Calculated properties

Q: What does r²SCAN give for tetragonal SrPd2InSi(100) surface (space group P4/nmm) (4.3 Å film)?
A: The surface energy is 0.91 J/m².

Q: What does MACE-MPA-0 (machine-learned potential) give for hexagonal Y3PtGa3Sn2(10-10) surface (space group P-62m) (12.5 Å film)?
A: The surface energy is 0.84 J/m².

Q: What does r²SCAN give for orthorhombic Ag2InGa2Sn3 (space group C222)?
A: The volume is 22.2 Å³ per atom.

Task: estimate the DFT-LDA result for the S_Sb defect in trigonal SrMn2Sb2 (space group P-3m1) (1 in 12) (remark: doubtful: it includes the strain energy of another functional's geometry).
Answer: substitution energy -1.50 eV